- Al4Zr2C5 (R-3m), relaxed using the r2SCAN functional: LAK + Boltzmann transport with a constant mean free path (remark: the same calculation in r2SCAN missed its lab check; so anisotropic that a polycrystal's value can lie far from the mean) apparent carrier density from the size of the mean Hall coefficient at 295 K 0.687 ×10²² cm⁻³, Hall mobility at 295 K per nm of mean free path 2.08 cm²/(V s)
- 4H-carborundum (P6_3mc), arsenic-boron pair (As_Si–B_C), 4H structure, net charge 0, at the C position with 4 Si atoms 1.89 Å away and the Si position with 4 C atoms 1.89 to 1.90 Å away: r2SCAN (remark: such values missed their lab check) initial-state Si 2p binding-energy shift from the perfect crystal (mean over 3 atoms 2.4 Å from the defect's centre) -0.62 eV, initial-state C 1s binding-energy shift from the perfect crystal (mean over 2 atoms 2.4 Å from the defect's centre) 0.66 eV, initial-state C 1s binding-energy shift from the perfect crystal (one atom 2.5 Å from the defect's centre) 0.66 eV, initial-state Si 2p binding-energy shift from the perfect crystal (one atom 3.0 Å from the defect's centre) 0.07 eV, initial-state Si 2p binding-energy shift from the perfect crystal (mean over 3 atoms 3.2 Å from the defect's centre) 0.07 eV, initial-state C 1s binding-energy shift from the perfect crystal (mean over 3 atoms 3.9 Å from the defect's centre) -0.13 eV
- α-cristobalite SiO2(101) with a single-silanol density of 4.9 nm⁻², reaction O-H* + TiI4 → O-TiI3* + HI (first ligand exchange), periodic cell with a 1.63 nm² cross section: rev-vdW-DF2//r2SCAN+rVV10 (remark: r2SCAN+rVV10 missed its lab check on barriers) activation barrier (from the adsorbed state) 0.64 eV, transition-state energy (relative to the separated reactants) 0.01 eV, reverse barrier (from the adsorbed products) 0.70 eV, overall barrier (largest rise from any state to a later one, desorption included) 0.64 eV
- elementary step *SiOC(CH3)(CHC(CH3)(O)) → *acac + *Si over Ru(10-11), acac: acetylacetonate: rev-vdW-DF2 (remark: this method missed its lab check) activation barrier from the adsorbed reactant 1.00 eV
- adsorbate-free amorphous HfO2, MoCl5 adsorbed on a full inhibitor layer of (dimethylamino)trimethylsilane (bound by SiMe3(NMe2) → SiC3H9* + C2H6N*; 0.8 per nm²), lateral cell area: 1.19 nm²: rev-vdW-DF2//r2SCAN+rVV10 (remark: not checked against measurements; includes a rearrangement of the surface; one patch of a glass that a learned potential made) molecular adsorption energy (negative if bound) -2.69 eV
- gas-phase reaction Zr(NMe2)2 → Zr(NMe2) + NMe2: a collision-limit estimate on CCSD(T)//PBE0-D3(BJ) (remark: not checked against measurements; a ground state's spin is unsure) log10 of an upper bound on the high-pressure rate constant in s⁻¹ (200 °C) -22.4, log10 of an upper bound on the high-pressure rate constant in s⁻¹ (300 °C) -15.1, log10 of an upper bound on the high-pressure rate constant in s⁻¹ (400 °C) -9.9
- gas-phase dissociative electron attachment e⁻ + Ni(EtCp)2 → Ni(EtCp) + EtCp⁻: ωB97M-V//ωB97X-D3(BJ) (remark: not checked against measurements) thermochemical threshold energy at 0 K 1.79 eV
- aqueous acid–base equilibrium [Nb(C4H4O6)(OH)3(H2O)] ⇌ [NbO(C4H4O6)(OH)2]⁻ + H⁺ + H2O, ligand, in any protonation state: L-tartrate: ωB97M-V/SMD//B3LYP-D4 with 12 explicit outer waters plus a DLPNO-CCSD(T) correction found without them (remark: the same calculation in ωB97M-V/SMD missed its lab check; the method's mean absolute error on like measurements is 1.9 log units) pKa at 25 °C 0.2
- BuPO3H2 adsorbed on Si(100)-(2×1), with one H on each dimer atom, coverage 0.42 per nm², intact: r2SCAN+rVV10 deformation energy of the surface 0.04 eV, deformation energy of the adsorbate 0.02 eV, interaction energy of the deformed adsorbate and surface -0.73 eV, nonlocal dispersion term of the adsorption energy -0.39 eV
- gaseous W(C6H6)(CO)3⁺, doublet, cation of: (benzene)tricarbonyltungsten: ωB97X-D3(BJ) Hirshfeld charge on the W atom 0.21 e, Hirshfeld charge on the benzene ligand 0.59 e, least positive Hirshfeld charge on one carbonyl ligand 0.06 e, most positive Hirshfeld charge on one carbonyl ligand 0.07 e, Hirshfeld spin population on the W atom 0.59, Hirshfeld spin population on the benzene ligand 0.13
- perovskite CaTiO3:Hf (4 Hf_Ti per 8 f.u.), SQS, no configurational averaging, zero stress, space group: P1: r2SCAN+rVV10 (remark: not checked against measurements) effective coordination number of Ti 5.5, largest displacement of Ti from its ideal site 0.14 Å, mean bond length of Hf 2.063 Å, shortest bond of Hf 2.037 Å, effective coordination number of Hf 6, largest displacement of Hf from its ideal site 0.02 Å
- reaction Ta(CH3NCH2)* → Ta* + CH3NCH2* on N-terminated ε-TaN(10-11): optB88-vdW//rev-vdW-DF2 (remark: the same calculation in rev-vdW-DF2 missed its lab check) activation barrier from the adsorbed reactant 1.37 eV
- magnesium- and tin-codoped wurtzite GaN, with 4.17% and 4.17% of cation sites occupied, respectively, zero pressure, one Ga44Mg2Sn2N48 SQS, single-domain state: HSE06 (remark: not checked against measurements) piezoelectric constant e33 0.84 C/m², piezoelectric constant e31 -0.44 C/m², piezoelectric constant e15 -0.31 C/m², piezoelectric constant e31,f of a clamped film -0.65 C/m²
- amorphous InGaZnO4 with a low mass density of 5.53 g cm⁻³, O atom (bonded to 3 In and 1 Ga at 1.90 to 2.32 Å), defect-free quenched configuration #1: r2SCAN with semicore states (remark: such values missed their lab check; a learned potential made the glass) quadrupole coupling C_Q of ¹⁷O -2.88 MHz
- gaseous SbMe2(NCO), name: (isocyanato)dimethylantimony: PBE0-D3(BJ)//ωB97X-D3(BJ) (remark: not checked against measurements) vertical ionization energy 8.85 eV, adiabatic ionization energy 8.45 eV, adiabatic electron affinity 0.52 eV, anion vertical detachment energy 2.03 eV
- a-Al2O3 (7.2 OH/nm²), surface Al atom (bonded to 4 O, and to N of the adsorbate; 1.7 Å below the adsorbate-free surface's top heavy atom) beside intact adsorbed trimethyl(pyrrolidino)silane, 0.90 nm⁻² coverage: r2SCAN+rVV10 (remark: one small patch, and a learned potential made the glass; the surface is metastable, as it has a lower form; a bond of the surface opens) shortest bond length Al-O 1.84 Å, longest bond length Al-O 1.97 Å, bond length Al-N (to the adsorbate) 2.11 Å
- free pair of neutral argon and molybdenum atoms, lowest-energy state found, classical scattering from the repulsive branch, as a function of c.m. collision energy: scalar-relativistic CCSD(T) (remark: not checked against measurements) momentum-transfer cross section (at 100 eV) 4.11 Å², momentum-transfer cross section (at 300 eV) 2.46 Å², momentum-transfer cross section (at 1000 eV) 1.26 Å², momentum-transfer cross section (at 3000 eV) 0.606 Å²
- amorphous In-Zn-O with In:Zn = 1:3, O atom (bonded to 2 In and 2 Zn; 2.96 Å from the defect) at interstitial H (charge -1; as a hydroxyl; nearest metals Zn at 2.3 Å, Zn at 2.5 Å, Zn at 2.6 Å, In at 2.7 Å and Zn at 3.0 Å): r2SCAN (remark: such values missed their lab check; a learned potential made the glass; it may ionize in a larger cell; metals trap two of the electrons, and in HSE06 such forms are almost never as stable as charge +1) quadrupole coupling C_Q of ¹⁷O 1.41 MHz, field-gradient asymmetry η 0.40
- gas-phase reaction e + TiCl4(NH3) → NH3⁺ + TiCl4 + 2e: B2GP-PLYP-D3(BJ)//ωB97X-D3(BJ) (remark: not checked against measurements) thermochemical threshold energy at 0 K 10.70 eV
- [In(NO3)(H2O)5]²⁺ + NO3⁻ = [In(NO3)2(H2O)4]⁺ + H2O (aqueous), ligand, in any protonation state: nitrate: DLPNO-CCSD(T)/CBS//B3LYP-D4 plus ωB97M-V/SMD solvation with no outer waters (remark: the same calculation in ωB97M-V/SMD missed its lab check; the method's mean absolute error on like measurements is 9.5 log units) log10 of the binding constant at 25 °C 2.7
- hafnon (hafnium(IV) silicate), hydrogen interstitial, lowest-energy structure taken separately for each charge: HSE06 (remark: not checked against measurements) transition level above valence band (+1/-1) 4.76 eV, pressure coefficient of the transition level's height above the valence band (+1/-1) 3 meV/GPa, pressure coefficient of the transition level's depth below the conduction band (+1/-1) 22 meV/GPa
- wurtzite MgO with 3 Be for Mg in 16 formula units, most stable of the arrangements considered, mechanically free, symmetry Pm: r2SCAN+rVV10 (remark: not checked against measurements; the wurtzite cell's phonons weren't tested) shortest lattice constant 3.306 Å, middle lattice constant 3.348 Å, longest lattice constant 4.256 Å, volume per formula unit 20.31 Å³, largest displacement from an ideal site 0.46 Å
- molybdenum (Mo) (Im-3m), step edge parallel to [1-10] between (110) terraces, unreconstructed, monatomic height: PBEsol (remark: not checked against measurements; not resolved from the numerical error) step-step repulsion coefficient A (in an energy per length of A/w² for terraces of width w) -312 meV Å
- V_O near the orthorhombic Hf0.5Zr0.5O2(100)/amorphous SiO2 interface, 5.0 Å into the amorphous SiO2 from interface 1, total charge 0, reaction: Si-Si + a free H atom → Si• + H-Si, or a bridge of H: r2SCAN (remark: one path at one site in one model; may include a change elsewhere in the stack; the start is hardly a minimum; not checked against measurements) energy of the initial state relative to the neutral site alone and a free H atom -0.07 eV
- β-trisilicon tetranitride, hydrogen interstitial, charge -1, Cs symmetry, local vibrational mode: the 3rd highest of 3, a bend or wag of H across its bonds to Si and Si: r2SCAN share of the mode's kinetic energy (on the defect's H) 0.93, angle of the motion from the c axis (for the defect's H) 89 degrees
- rutile GeO2 (P42/mnm), F on O's site, in its lowest form at each charge: r2SCAN (remark: not checked against measurements) relaxation volume (charge +1, Fermi level at the valence band top) 1.7 Å³, relaxation volume (charge +1, Fermi level at the conduction band bottom) 10.0 Å³, slope of the formation energy with tensile biaxial strain in the (001) plane (charge +1, Fermi level at the valence band top) -34 meV/%, slope of the formation energy with tensile strain under uniaxial stress along [100] (charge +1, Fermi level at the valence band top) -9 meV/%
- nitrogen substituted for oxygen at the 180° domain wall on the (11-20) plane of LiNbO3 (space group R3c), wall of Y type, charge -1, defect at (0.625, 0.875, 0.25) in the non-polar parent phase's rhombohedral cell, coverage of one defect per 82 Å² of wall: PBEsol on r2SCAN+rVV10 geometries (remark: not checked against measurements; uncorrected for its images' field, which can attract the wall) barrier for the wall to step through the defect (easier direction) 0.126 eV, barrier for the wall to step through the defect (harder direction) 0.206 eV, highest overall climb for the wall to pass the defect (easier direction) 0.187 eV, highest overall climb for the wall to pass the defect (harder direction) 0.219 eV
- (2×1)-reconstructed Ge(100) surface with each dimer capped by one OH and one H and all OH on the same side of the row, band of the Hf-N stretch of N bonded to two C and Hf (mixed with the rock of CH3 bonded to N; 2 modes per cell) at the reacting site after the step O-H* + Hf(NMe2)4 → O-Hf(NMe2)3* + HNMe2, lateral cell size 1.3 nm²: rev-vdW-DF2 (remark: the product may have lower forms) harmonic wavenumber (intensity-weighted mean) 506 cm-1
- amorphous In-Ga-Zn-O (In:Ga:Zn = 3:1:2), O atom (bonded to 4 In; 2.10 Å from the defect) at an O vacancy (charge +2; the missing O was bonded to 3 In and 1 Zn; nearest metals Zn at 1.9 Å, In at 1.9 Å, In at 2.6 Å, In at 2.9 Å and In at 3.0 Å): r2SCAN (remark: such values missed their lab check; a learned potential made the glass) quadrupole coupling C_Q of ¹⁷O 3.02 MHz, field-gradient asymmetry η 0.75
- gas-phase dissociation WCp2H2 → WCpH2 + Cp: PBE0-D3(BJ)//ωB97X-D3(BJ) (remark: not checked against measurements; a ground state's spin is unsure) bond dissociation energy at 0 K 5.43 eV
- amorphous In-Ga-Zn-O (In:Ga:Zn = 4:2:3), O atom (of a hydroxyl; neighbours Zn at 1.98 Å (which has 4 O), Zn at 2.05 Å (4 O), Zn at 2.06 Å (4 O); H at 0.989 Å; 0.99 Å from the defect) at interstitial H (charge +1; as a hydroxyl; nearest metals Zn at 2.3 Å, Zn at 2.4 Å, Zn at 2.8 Å, In at 2.9 Å and Zn at 2.9 Å), 1 eV broadening applied, energy calibrant: measured ZnO peak: r2SCAN with a full core hole (remark: not checked against measurements; a learned potential made the glass) peak cross-section of the O K-edge absorption (1st of 2 peaks) 1.50 Mb, peak cross-section of the O K-edge absorption (2nd of 2 peaks) 0.48 Mb
- all-amorphous Al2O3-on-InGaZnO4 stack, Zn atom (bonded to 3 O at 1.89 to 2.07 Å and 1 F at 2.09 Å; bonded to the added F; 1.8 Å into the amorphous InGaZnO4 from the interface) at an O vacancy with added F (charge +1; 2.3 Å into the amorphous InGaZnO4 from the interface) in a stack: PBEsol ΔSCF on HSE06 geometries (remark: atoms' shifts narrowly missed their lab check; one small model of the interface) core-level Zn 2p binding-energy shift (relative to the mean line inside the amorphous InGaZnO4 without the defect) 0.81 eV, initial-state part of the Zn 2p shift (relative to the mean line inside the amorphous InGaZnO4 without the defect) 0.54 eV, final-state (screening) part of the Zn 2p shift (relative to the mean line inside the amorphous InGaZnO4 without the defect) 0.27 eV